First-principles data

HSE06 on r2SCAN geometries run on InGaZnO4 in a low-density amorphous state at 5.53 g/cm³, In atom (neighbours O at 2.07, 2.14, 2.32 and 2.52 Å; H at 1.69 Å; nearest metal Zn at 3.17 Å; 1.69 Å from the defect) at an O vacancy holding two H (charge 0; as two H on metals; the missing O was bonded to 2 In and 2 Zn; nearest metals In at 2.0 Å, Zn at 2.2 Å, In at 2.3 Å, Zn at 2.5 Å and Zn at 3.5 Å) (remark: such values missed their lab check, which had only other elements; a learned potential made the glass) finished: quadrupole coupling C_Q of ¹¹⁵In = -641 MHz, field-gradient asymmetry η = 0.49